Computed values

Within transition-state theory on optB88-vdW//r2SCAN+rVV10 (no better than guessing on published processes), the initial uptake of TiBr4 with no inhibitor on clean TiN(100) slab versus an a-Si3N4 slab with mixed termination (4.3 NH2 + 4.3 NH per nm²) (precursor at 10 Pa) (remark: r2SCAN+rVV10 missed its lab check on sticking probabilities; first steps on ideal surfaces, not a film's selectivity; one patch of a glass that a learned potential made; the slab has a lower form; this approach missed its lab check on selectivity; uptake on TiN(100) may be too high) is found to have a log10 of the uptake rate on TiN(100) over that on Si3N4 (250 °C) of 0.0, a log10 of the uptake rate on TiN(100) over that on Si3N4 (400 °C) of 0.5 and a log10 of the uptake rate on TiN(100) over that on Si3N4 (550 °C) of 1.1.